crystal & symmetry & system & measured & method & remark & result \\
\hline
Co₂FeNi & #139 & - & - & PET-OMat-S (machine-learned potential) & - & elastic constant C44 126.0 GPa; Poisson's ratio (Hill) 0.290; longitudinal wave velocity of the polycrystalline aggregate 5.681 km s⁻¹; vt (polycrystal) 3.089 km s⁻¹; Debye temperature from elastic constants 460.7 K \\
CuGe₂O₅Sn & #156 & - & - & DFT (PBE) & - & D(E) averaged from about 0.2 eV below to about 0.2 eV above EF 0.248 states/eV per atom \\
As₅Bi₃ & #160 & - & - & DFT (PBEsol) & - & density 7.929 g/cm^3; mean nearest-neighbor separation 2.670 angstrom; lattice parameter a 8.200 angstrom; lattice parameter c 10.80 angstrom; mean first-shell distance ⟨R⟩ for the As site 2.942 angstrom \\
AgCu₂Pt & #12 & - & - & EAM (force field) & - & Hill-averaged shear modulus GH 41.53 GPa; VRH-averaged elastic modulus E 112.4 GPa; Poisson's ratio (Hill) 0.353; longitudinal wave velocity of the polycrystalline aggregate 3.744 km s⁻¹; vt (polycrystal) 1.782 km s⁻¹; Debye temperature from elastic constants 249.7 K \\
AsGaPTl & #25 & +1.5% biaxial strain parallel to (001) & - & MACE-MPA-0 (machine-learned potential) & - & E_strain 1.991 meV atom⁻¹; average in-plane stress (tensile positive) 0.807 GPa \\
cubic lead(II) titanate & #221 & Pm-3m starting model & a = 3.97 Å (cubic); PbTiO3 (P4mm): density 7.9 g/cm³ (single crystal) & DFT (PBE) & - & density 8.051 g/cm^3; mean nearest-neighbor separation 2.149 angstrom; lattice parameter a 3.969 angstrom; minimum pair distance r_min around Pb sites 2.806 angstrom \\
TiSiO4 & Cmmm & -0.75% biaxial strain in the (001) plane & - & DFT (PBEsol) & - & maximum first-shell O–neighbour separation r_max 1.974 angstrom; strain perpendicular to the (001) plane 0.451 % \\
Zr5Mn5Si6 & P31m & - & - & DFT (PBE) & - & magnetic moment per atom 0.54 Bohr magnetons per atom \\
BiP₂RbSe₆ & #4 & using the KP₂BiSe₆ cell parameters & - & HSE06@PBE & - & calculated Eg 2.59 eV \\
Ga₂InP₃ & #119 & uniaxial strain ∥ [100]: -2.4% & - & DFT (PBEsol) & without LO-TO splitting & top zone-centre optical mode 364 cm⁻¹ \\
SSeTe₂Zr₂ & #156 & uniaxial strain ∥ [11̄00]: +2%, transverse dimensions constant & - & PBE+D3(BJ) & - & mean nearest-neighbor separation 2.727 angstrom; minimum first-shell coordination distance d_min of S 2.559 angstrom; maximum first-shell S–neighbour separation r_max 2.566 angstrom \\
hexagonal caesium magnesium chloride & - & +0.5% biaxial strain parallel to (0001) & - & DFT (PBE) & - & lowest zone-center optical phonon frequency (negative if imaginary) 28.97 cm⁻¹; direction-averaged optical dielectric constant 2.607 \\
LuInTa2O8 & P2 & +3% biaxial strain in the (001) plane & - & HSE06@PBE & - & calculated Eg 5.34 eV \\
antiperovskite Cr3GaN & Pm-3m & - & - & DFT (PBEsol) & - & D(E) averaged from about 0.2 eV below to about 0.2 eV above EF 0.992 states/eV per atom \\
Ga₃InN₄ & #6 & uniaxial strain ∥ [010]: +1% & - & DFT (PBE) & without LO-TO splitting & top zone-centre optical mode 656 cm⁻¹ \\
Ru6Ge2Si & P-6 & +1% biaxial strain in the (0001) plane, other dimensions held & - & DFT (r2SCAN) & - & D(E) averaged from about 0.2 eV below to about 0.2 eV above EF 0.726 states/eV per atom \\
Al₄PSb₃ & #25 & under biaxial strain of +2% in the (001) plane, other dimensions fixed & - & DFT (r2SCAN) & - & calculated smallest direct gap 0.974 eV \\
InN₄Sc₂Y & #25 & - & - & WC & - & electron effective mass 0.25 m₀ \\
S₈Sn₂VW & #12 & uniaxial strain ∥ [010]: +0.75% & - & DFT (PBEsol) & - & maximum first-shell Sn–neighbour separation r_max 2.641 angstrom; mean lateral strain ε_lat -0.179 % \\
ferroelectric lithium metatantalate & - & -2.4% biaxial strain parallel to (112̄0) & - & vdW-DF-cx & - & electron effective mass 0.85 m₀ \\
Cd₃MgO₈Sn₂ & #6 & +2% biaxial strain parallel to (100) & - & DFT (PBEsol) & doubtful & hole effective mass (harmonic mean over directions) 3.500 m₀; E_strain 6.508 meV atom⁻¹ \\
HfMg₂O₆Zr & #123 & - & - & DFT (PBE) & doubtful: it includes the strain energy of another functional's geometry & E_form -2.52 eV per atom \\
HfI₈Ti & #3 & uniaxial strain ∥ [100]: -0.5% & - & PBE+D3(BJ) & doubtful & electron effective mass 2.18 m₀ \\
Cd₅S₆Zn & #156 & - & - & DFT (PBE) & - & volume per atom 25.5 Å³/atom \\